Computed values

compound & space group & case & method & remark & substitution energy [eV] \\
\hline
Y2Cu4SnGe3 & C222 & Li substituting for Cu (site 3 of 3), 1 in 12 & PET-OMAD-S (machine-learned potential) & - & -0.03 \\
Ge8SSe3Te4 & Pm, #6 & substitutional As impurity at the Te site (site 4 of 4), 1 in 8 & hybrid DFT (HSE06) & doubtful: it includes the strain energy of another functional's geometry & 0.74 \\
C4SiTaZr2 & P3m1, #156 & substitutional P impurity at the Si site, 1 in 4 & DFT (r2SCAN) & - & 1.51 \\
FeRuTe4 & P2/m, #10 & substitutional Bi impurity at the Te site (3-fold site), 1 in 16 & vdW-DF2 & - & 0.66 \\
2H-NbSe2 & - & substitutional S impurity at the Se site, 1 in 16 & r²SCAN+D3(BJ) & - & -0.58 \\
SrVP2O8 & C2/m & Se substituting for O (site 2 of 3), 1 in 24 & DFT (PBEsol) & - & 3.62 \\
MoNTa & P4/nmm, #129 & substitutional Ag impurity at the Ta site, 1 in 8 & hybrid DFT (HSE06) & - & 4.55 \\
L12 Pd3Ti & Pm-3m, #221 & substitutional Zn impurity at the Pd site, 1 in 24 & DFT (PBEsol) & - & 1.04 \\
delafossite CuO2Sc & R-3m, #166 & substitutional Te impurity at the Cu site, 1 in 7 & DFT (PBEsol) & - & 0.68 \\
HfMoNb2 & P4/mmm, #123 & substitutional Pb impurity at the Nb site, 1 in 16 & MACE-MPA-0 (machine-learned potential) & - & 0.53 \\
PdSe2 & Pa-3, #205 & substitutional Mn impurity at the Pd site, 1 in 8 & DFT (r2SCAN) & - & 0.15 \\
CdCu2GeSe3Te & Cm, #8 & substitutional Bi impurity at the Te site, 1 in 4 & hybrid DFT (HSE06) & doubtful: it includes the strain energy of another functional's geometry & 1.54 \\
BaCaZnSb2 & Cmc21 & Bi substituting for Sb (8-fold site), 1 in 12 & DFT (r2SCAN) & - & 0.45 \\
Al2GaP2Sb & Imm2, #44 & substitutional Se impurity at the Sb site, 1 in 5 & PET-OMAD-S (machine-learned potential) & - & -1.18 \\
1T-S2Ti & - & substitutional Sb impurity at the S site, 1 in 18 & PET-MAD-S 1.6+D3(BJ) (machine-learned potential) & - & 2.34 \\
SrSn5Te6 & C2/m & Ga substituting for Sn (site 3 of 3), 1 in 15 & SevenNet-0 (machine-learned potential) & - & 0.24 \\
GeHf2 & P-62m, #189 & substitutional Ti impurity at the Hf site (11-fold site), 1 in 18 & DFT (PBEsol) & - & 0.39 \\
Ba3Pt4Sn4 & I-42m & Ca substituting for Ba, 1 in 9 & MACE-MPA-0 (machine-learned potential) & - & 0.19 \\
As4MgSn2Zn & I-4, #82 & substitutional Pb impurity at the Sn site (site 1 of 2), 1 in 10 & vdW-DF-cx & doubtful: it includes the strain energy of another functional's geometry & 0.73 \\
Ga3Rh2Sr2 & C2/m, #12 & substitutional Cu impurity at the Rh site, 1 in 8 & DFT (r2SCAN) & - & 1.14 \\
Ag3C6K2N6Na & P-31m, #162 & substitutional Si impurity at the C site, 1 in 12 & SG4 & - & 1.35 \\
AlAs3In3P & Pm, #6 & substitutional Cd impurity at the Al site, 1 in 4 & hybrid DFT (HSE06) & doubtful: it includes the strain energy of another functional's geometry & 1.58 \\
CdMgTe2 & R3m, #160 & substitutional Ag impurity at the Mg site (site 1 of 2), 1 in 8 & TM & doubtful: it includes the strain energy of another functional's geometry & 2.58 \\
NbZn6Zr & P4/mmm, #123 & substitutional Ag impurity at the Zn site (next to 4 Nb and 8 Zn), 1 in 24 & DFT (PBEsol) & - & 0.89 \\